{"compound": "Mo(110), with half a layer of O in threefold hollows (2×1)", "system": "C atom (bonded to H and 2 C, and to 2 Mo of the surface) of intact adsorbed MgCp2, coverage 0.89 per nm²", "method": "PBEsol ΔSCF on r2SCAN+rVV10 geometries", "remark": "its lab check passed, but had no case like this; partly dissociated, with a bond stretched by over 18%", "Fermi-referenced C 1s XPS binding energy calibrated to a single measured peak [eV]": 284.23}
{"compound": "N2H4 adsorbed on α-quartz SiO2(0001) with 9.7 geminal silanols per nm²", "system": "coverage 0.70 per nm², intact", "method": "RPBE-D3//r2SCAN+rVV10", "remark": "the same calculation in r2SCAN+rVV10 missed its lab check", "Ead (negative values indicate attraction to the surface) [eV]": -0.59}
{"compound": "amorphous HfO₂ surface with an OH density of 6.7 nm⁻²", "system": "reaction APTES → C9H22NO3Si* + H* (by N-H scission; APTES = (3-aminopropyl)triethoxysilane), 1.19 nm² cell", "method": "HSE06-D3(BJ)//r2SCAN+rVV10", "remark": "r2SCAN+rVV10 missed its lab check on barriers; a higher saddle may lie on the way; an unconfirmed saddle; one patch of a glass that a learned potential made", "activation barrier relative to the adsorbed state [eV]": 1.20, "transition-state level, with the zero of energy at the separated reactants [eV]": -1.04}
{"compound": "O vacancy near the amorphous ZrO₂/amorphous Al₂O₃ interface", "system": "4.1 Å into the amorphous ZrO2 from interface 2, at a site bonded to 3 Zr", "method": "HISS", "remark": "one site in one model; a metastable level in HSE06; the glass itself may hold the carrier; not converged with the cell's size; a lower structure may be missing; the same calculation in HSE06 missed its lab check", "trap energy ET − EV for the +2/+1 transition, with respect to the a-ZrO₂ valence band [eV]": 5.05}
{"compound": "am-InGaZnO₄", "system": "O atom (bonded to 2 Ga and 1 Zn; 3.32 Å from the defect) at an O vacancy holding one H (charge -1; as H on metal; the missing O was bonded to 1 In and 2 Zn; nearest metals Zn at 1.9 Å, In at 2.2 Å, Zn at 2.4 Å, Ga at 3.0 Å and Zn at 3.5 Å)", "method": "HSE06 on r2SCAN geometries", "remark": "such values missed their lab check; a learned potential made the glass; metals trap two of the electrons, and in HSE06 such forms are almost never as stable as charge +1", "electric quadrupole coupling constant C_Q of the O-17 nucleus [MHz]": 6.21}
{"compound": "2,2,6,6-tetramethyl-3,5-heptanedione (enol) adsorbed on amorphous Al2O3 with 7.2 OH per nm²", "system": "coverage 0.45 per nm², intact", "method": "RPBE-D3//r2SCAN+rVV10", "remark": "not checked against measurements; one small patch, and a learned potential made the glass; the surface is metastable, as it has a lower form", "Ead (negative values indicate attraction to the surface) [eV]": -1.29}
{"compound": "Cu", "space_group": "Fm3̄m", "system": "four-layer hexagonal inclusion on (111), both faces together", "method": "RPBE on r2SCAN geometries", "remark": "not checked against measurements", "fault energy per unit area [mJ/m²]": 82.6}
{"compound": "c-Si", "system": "tantalum interstitial (Taᵢ), in its lowest form at each charge", "measured": "Si (Fd-3m): defect level below the conduction band = 0.22 eV (for Ta, acceptor, probably interstitial)", "method": "HSE", "charge-state transition level (0/-) referenced to the VBM [eV]": 0.97, "pressure coefficient of the (0/-1) charge transition level with respect to the valence band edge [meV/GPa]": -17, "pressure coefficient of the (0/-1) transition level relative to the conduction band, as depth below the CBM [meV/GPa]": -1}